wurtzite cadmium selenide (P63mc, No. 186), point defect Li_Cd | DD-RSH-CAM (remark: a further charge may be stable; this method missed its lab check) | highest stable charge: 1 e | lowest stable charge: -1 e
alpha-alumina (R-3c, No. 167), point defect Zn_i | r²SCAN with HSE06 band edges (remark: a lower state may be missing; a further charge may be stable) | highest stable charge: 2 e | lowest stable charge: -2 e
ordered Hf0.5Zr0.5O2 (Cmmm, No. 65), point defect Sc_Hf | DD-RSH-CAM (remark: a lower state may be missing; the carriers may be the host's own; a charge may not be stable; a further charge may be stable; this method missed its lab check) | highest stable charge: 1 e
3R-molybdenum disulfide, point defect H_i | DD-RSH-CAM (remark: a lower state may be missing; not checked against measurements) | highest stable charge: 1 e | lowest stable charge: -1 e